First-principles data

compound & space group & case & functional & remark & substitution energy [eV] \\
\hline
Zn2GaAl3O8 & R-3m & Cu substituting for Zn, 1 in 4 & SevenNet-l3i5 (machine-learned potential) & - & 2.60 \\
Y$_{2}$PF$_{3}$ & Cmmm & C incorporated on the P sublattice, 1 in 4 & r2SCAN meta-GGA & - & 3.57 \\
paraelectric CsH$_{2}$PO$_{4}$ & - & Si incorporated on the P sublattice, 1 in 4 & SevenNet-0 (machine-learned potential) & - & 0.29 \\
NaLiTaNbO$_{6}$ & R3 & K incorporated on the Na sublattice, 1 in 4 & DFT (PBE) & doubtful & 0.55 \\
PtAuSn$_{4}$ & R$\bar{3}$m & Pb incorporated on the Sn sublattice (10-fold site), 1 in 16 & DFT (PBE) & - & 0.27 \\
WGeSi & C2/m & In incorporated on the Ge sublattice, 1 in 12 & r2SCAN meta-GGA & - & 1.13 \\
GeC$_{7}$ & P$\bar{4}$3m & B incorporated on the Ge sublattice, 1 in 8 & DFT (PBE) & - & -4.35 \\
Pt3Se4Te2 & P3m1 & Bi substituting for Te (site 1 of 2), 1 in 8 & PET-OMat-S (machine-learned potential) & doubtful: it includes the strain energy of another functional's geometry & 0.25 \\
Al4Sb3As & P-43m & Zn substituting for Al, 1 in 16 & revPBE+D3(BJ) & doubtful & 0.66 \\
CdSnP$_{2}$ & R3m & Sb incorporated on the Sn sublattice, 1 in 7 & DFT-LDA & doubtful: it includes the strain energy of another functional's geometry & 1.00 \\
LiC & Immm & Ga substituting for C, 1 in 16 & r2SCAN meta-GGA & doubtful: it includes the strain energy of another functional's geometry & 3.97 \\
spinel Co$_{3}$O$_{4}$ & - & Al incorporated on the Co sublattice (4-fold site), 1 in 12 & DFT (PBE) & - & -3.72 \\
GaP & R-3m & Ge substituting for Ga, 1 in 26 & WC & doubtful: it includes the strain energy of another functional's geometry & 0.91 \\
Cu & Fm$\bar{3}$m & substitutional Ag atom, 1 in 27 & PET-OMat-S (machine-learned potential) & - & 0.46 \\
ZrO$_{2}$ & P4$_{2}$/nmc & P incorporated on the O sublattice, 1 in 16 & DFT (PBE) & doubtful: it includes the strain energy of another functional's geometry & 8.25 \\
hexagonal NbB$_{2}$ & - & Hf incorporated on the Nb sublattice, under +1.2% of biaxial strain in the (0001) plane, 1 in 8 & rev-vdW-DF2 & doubtful: it includes the strain energy of another functional's geometry & -1.18 \\
MoSi5C6 & Cm & P substituting for C (site 6 of 6), 1 in 18 & r2SCAN meta-GGA & - & -0.34 \\
HfZr$_{3}$O$_{8}$ & Amm2 & Ti incorporated on the Zr sublattice (site 2 of 2), 1 in 6 & r2SCAN meta-GGA & doubtful & 1.42 \\
Pb$_{5}$Sn$_{2}$S$_{4}$Se$_{3}$ & C2 & P incorporated on the S sublattice (site 1 of 4), 1 in 8 & DFT (PBE) & doubtful: it includes the strain energy of another functional's geometry & 1.27 \\
SnGe7 & Pmm2 & Sb substituting for Sn, 1 in 4 & MACE-MPA-0 (machine-learned potential) & - & 0.24 \\
Mg$_{4}$GeSiO$_{8}$ & Ima2 & Ag incorporated on the Mg sublattice (site 1 of 4), 1 in 8 & MACE-MPA-0 (machine-learned potential) & - & 6.28 \\
Ge$_{7}$Si$_{3}$ & Cm & In incorporated on the Si sublattice (site 3 of 3), 1 in 9 & PET-OMAD-S (machine-learned potential) & - & 0.55 \\
Al4P2AsSb & P-42m & C substituting for P, 1 in 8 & DFT (PBE) & - & 2.33 \\
InGaSeTe & R3m & Sb incorporated on the Te sublattice, 1 in 7 & PBE+D3(BJ) & - & 1.05 \\
HfZr$_{3}$N$_{4}$ & R$\bar{3}$m & W incorporated on the Zr sublattice (site 2 of 2), 1 in 12 & SCAN & doubtful: it includes the strain energy of another functional's geometry & 4.42 \\
ZrSn$_{2}$S$_{4}$Se$_{2}$ & P3m1 & Nb incorporated on the Zr sublattice, 1 in 4 & MACE-MPA-0+D3(BJ) (machine-learned potential) & - & 1.88 \\
V5S4 & I4/m & N substituting for S, 1 in 12 & DFT (PBEsol) & - & 1.03 \\
Bi2InSbTe6 & - & Ti substituting for Bi (site 2 of 2) in a sheet, 1 in 4 & MACE-MPA-0 (machine-learned potential) & - & -0.84 \\
Ge$_{2}$SiN$_{4}$ & P2$_{1}$/m & C incorporated on the N sublattice (site 3 of 4), 1 in 16 & PBE+D3(BJ) & doubtful: it includes the strain energy of another functional's geometry & 3.03 \\
WMoS$_{2}$Se$_{2}$ & P3m1 & P incorporated on the Se sublattice (next to 3 Mo), 1 in 8 & MACE-MPA-0+D3(BJ) (machine-learned potential) & - & 1.04 \\
Hf$_{4}$C$_{3}$N & Pm$\bar{3}$m & B incorporated on the C sublattice, 1 in 12 & DFT-LDA & doubtful & 1.03 \\
chalcopyrite CdGeAs$_{2}$ & I$\bar{4}$2d & Ga incorporated on the Ge sublattice, 1 in 8 & PET-OMAD-S (machine-learned potential) & - & -0.32 \\